DFT results

r²SCAN + T-matrix and Boltzmann transport predicts that S on O's site in wurtzite BeO [P63mc] (neutral, averaged over directions) (remark: this method missed its lab check) has a κ_L at room temperature with 1 × 10¹⁷ defects/cm³ of 353 W/m·K, a phonon heat conductivity for 1 × 10¹⁸ defects per cubic centimetre at room temperature of 350 W/m·K, a lattice thermal conductivity at room temperature for a defect concentration of 1 × 10¹⁹ cm⁻³ of 325 W/m·K, a κ_ph (T = 300 K, N_def = 1 × 10²⁰ cm⁻³) of 213 W/m·K and a κ_ph (T = 300 K, n_def = 1 × 10²¹ cm⁻³) of 88.3 W/m·K.
HSE06 (partly with r²SCAN force constants) + T-matrix and Boltzmann transport gives Be replacing Ga (Be(Ga)) in ZnInGaO4 [R3m] (ordered model, charge -1, no free-carrier scattering, averaged over directions) (remark: the same calculation in r2SCAN missed its lab check on dopants that give free carriers; the defect's scattering is probably a little low; the real, disordered material conducts heat much less well) a κ_L at room temperature with 1 × 10¹⁷ defects/cm³ of 25.4 W/m·K, a phonon heat conductivity for 1 × 10¹⁸ defects per cubic centimetre at room temperature of 25.3 W/m·K, a lattice thermal conductivity at room temperature for a defect concentration of 1 × 10¹⁹ cm⁻³ of 24.9 W/m·K, a κ_ph (T = 300 K, N_def = 1 × 10²⁰ cm⁻³) of 21.7 W/m·K and a κ_ph (T = 300 K, n_def = 1 × 10²¹ cm⁻³) of 13.2 W/m·K.
PBEsol (partly with r²SCAN force constants) + T-matrix and Boltzmann transport predicts that O replacing N (O(N)) in α-GaN (charge +1, no free-carrier scattering, 1e20 defects/cm³, averaged over directions) (remark: the same calculation in r2SCAN missed its lab check on dopants that give free carriers) has a lattice thermal conductivity at room temperature with defect scattering from the mass difference only of 224 W/m·K.
HSE06 (partly with r²SCAN force constants) + T-matrix and Boltzmann transport predicts that B replacing C (B(C)) in 4H-SiC (4H polytype, quasi-cubic (k) C site, charge -1, no free-carrier scattering, averaged over directions) (remark: the same calculation in r2SCAN missed its lab check on dopants that give free carriers; the defect's scattering is probably a little low; the change in the bonds probably reaches beyond the atoms calculated) has a κ_L at room temperature with 1 × 10¹⁷ defects/cm³ of 472 W/m·K, a phonon heat conductivity for 1 × 10¹⁸ defects per cubic centimetre at room temperature of 471 W/m·K, a lattice thermal conductivity at room temperature for a defect concentration of 1 × 10¹⁹ cm⁻³ of 467 W/m·K, a κ_ph (T = 300 K, N_def = 1 × 10²⁰ cm⁻³) of 433 W/m·K and a κ_ph (T = 300 K, n_def = 1 × 10²¹ cm⁻³) of 306 W/m·K.